Ru(0001), with a full layer of H in fcc hollows, surface Ru atom (bonded to 2 H and 9 Ru, and to O of the adsorbate; level with the adsorbate-free surface's top heavy atom; one of 3 alike) beside reacted atomic O (turned into OH (with H from the slab, on Ru)), coverage 0.99 per nm² by r²SCAN+rVV10 (remark: other products may be lower) -> Ru–H bond length 1.89 Å, lower end of the Ru–Ru bond-length range 2.62 Å, upper end of the Ru–Ru bond-length range 2.74 Å, r(Ru_surf–O_ads) 2.15 Å